DFT results

Calculations on triclinic AgNCO (No. 2) with SOGGA (remark: doubtful: it includes the strain energy of another functional's geometry) yield an E − E(Cmcm ordering) of -8.648 meV per atom.
Calculations on monoclinic ZnCaBaSe<sub>3</sub> (No. 8) with BLYP+D3 (remark: doubtful: it includes the strain energy of another functional's geometry) yield an E − E(Cmcm ordering) of 101.9 meV per atom.
Calculations on orthorhombic NbTa<sub>2</sub>C<sub>3</sub> (No. 65) with AM05 (remark: doubtful: it includes the strain energy of another functional's geometry) yield an E − E(Cmcm ordering) of 0.266 meV per atom.
With mBEEF, we obtain for orthorhombic IrSrBaO<sub>4</sub> (No. 65) (remark: doubtful: it includes the strain energy of another functional's geometry) an E − E(Cmcm ordering) of -5.367 meV per atom.
With r²SCAN+D3(BJ)-ATM, we obtain for tetragonal Ag<sub>2</sub>Cu<sub>2</sub>Rh<sub>3</sub> (No. 139) (remark: doubtful: it includes the strain energy of another functional's geometry) an E − E(Cmcm ordering) of -19.16 meV per atom.
Calculations on orthorhombic BiZr<sub>2</sub>Y<sub>2</sub>Sb (No. 65) with optB88-vdW (remark: doubtful: it includes the strain energy of another functional's geometry) yield an E − E(Cmcm ordering) of -0.625 meV per atom.